(111)-oriented thenardite-type Cd₂SiO₄ surface by r2SCAN+rVV10 → IE (semilocal DFT) 5.61 eV, depth of the conduction band minimum below the vacuum level in semilocal DFT 3.44 eV
(001)-oriented YBi₂MnO₈ surface (space group C2/m) by r2SCAN meta-GGA → IE (semilocal DFT) 7.67 eV, depth of the conduction band minimum below the vacuum level in semilocal DFT 6.86 eV
Al2WO6 (space group P-31m), (11-20) surface by r2SCAN+rVV10 → IE (semilocal DFT) 8.11 eV, depth of the conduction band minimum below the vacuum level in semilocal DFT 5.29 eV
(101)-oriented ZnCl₂ surface (space group I4̄2d), atoms: as cut by r2SCAN+rVV10 → IE (semilocal DFT) 8.75 eV, depth of the conduction band minimum below the vacuum level in semilocal DFT 4.24 eV
thorite (ThSiO₄), (100) surface plane by r2SCAN+rVV10 → IE (semilocal DFT) 7.54 eV, depth of the conduction band minimum below the vacuum level in semilocal DFT 1.92 eV
(001)-oriented CdAl₂Te₄ surface (space group I4̄2m) by r2SCAN+rVV10 → IE (semilocal DFT) 5.05 eV, depth of the conduction band minimum below the vacuum level in semilocal DFT 3.16 eV
(112̄0)-oriented wurtsalt ZnZrN₂ surface, atoms: as cut by r2SCAN+rVV10 → IE (semilocal DFT) 4.69 eV, depth of the conduction band minimum below the vacuum level in semilocal DFT 2.17 eV
(102)-oriented BeGa₂Te₄ surface (space group I4̄), against: TiO2 by r2SCAN+rVV10 → IE (semilocal DFT) 5.37 eV, depth of the conduction band minimum below the vacuum level in semilocal DFT 4.21 eV
(101)-oriented scheelite-type BiAsO₄ surface by r2SCAN+rVV10 → IE (semilocal DFT) 6.49 eV, depth of the conduction band minimum below the vacuum level in semilocal DFT 2.94 eV
TlGaF6 (space group R-3), (01-12) surface by r2SCAN+rVV10 → IE (semilocal DFT) 10.83 eV, depth of the conduction band minimum below the vacuum level in semilocal DFT 7.22 eV
SiNI (space group Pca21), (010) surface by r2SCAN+rVV10 → IE (semilocal DFT) 5.30 eV, depth of the conduction band minimum below the vacuum level in semilocal DFT 2.37 eV
(100)-oriented ZnIn₂S₄ surface (space group I4̄) by r2SCAN+rVV10 → IE (semilocal DFT) 7.23 eV, depth of the conduction band minimum below the vacuum level in semilocal DFT 5.19 eV